Calculated properties

hexagonal La2PdCuGe2 in P-6m2, +2.4% [1-100] uniaxial strain by SevenNet-0 (machine-learned potential) (remark: without LO-TO splitting) → highest zone-center phonon frequency 183 cm⁻¹
rhombohedral Sn2PbSi in R3m, using the Sn2GeSi cell parameters by PET-OMAD-S (machine-learned potential) (remark: without LO-TO splitting) → highest zone-center phonon frequency 365 cm⁻¹
tetragonal Nb3Pd2 in I4/mmm, +1.5% isotropic strain within the (001) plane by PET-OMat-S (machine-learned potential) (remark: without LO-TO splitting) → highest zone-center phonon frequency 216 cm⁻¹
orthorhombic Ti2Pd2LiAg in Amm2 by r²SCAN (remark: without LO-TO splitting) → highest zone-center phonon frequency 463 cm⁻¹
rhombohedral KAgF2 in R-3m by PBEsol (remark: without LO-TO splitting) → highest zone-center phonon frequency 479 cm⁻¹
orthorhombic PtAu in Pmma by PBEsol (remark: without LO-TO splitting) → highest zone-center phonon frequency 174 cm⁻¹
tetragonal HgF in I4/mmm, external pressure of 2 GPa by LDA (remark: doubtful: it relaxed to a cell whose proportions differ from the given one's by over 8%; without LO-TO splitting) → highest zone-center phonon frequency 332 cm⁻¹
Al2BP3 in I-4m2, +2.25% shear strain between [001] and [110] by PBEsol (remark: without LO-TO splitting) → highest zone-center phonon frequency 641 cm⁻¹
rhombohedral CdGa4Bi4O in R3m by PBEsol (remark: without LO-TO splitting) → highest zone-center phonon frequency 571 cm⁻¹
orthorhombic Si3Se4 in Pbam, +0.8% [010] uniaxial strain by PBEsol (remark: doubtful: it relaxed to a cell whose proportions differ from the given one's by over 8%; without LO-TO splitting) → highest zone-center phonon frequency 381 cm⁻¹
rhombohedral Sc3N2 in R-3m by PET-OMat-S (machine-learned potential) (remark: without LO-TO splitting) → highest zone-center phonon frequency 521 cm⁻¹
rhombohedral CuGeSbTe in R3m by r²SCAN (remark: without LO-TO splitting) → highest zone-center phonon frequency 237 cm⁻¹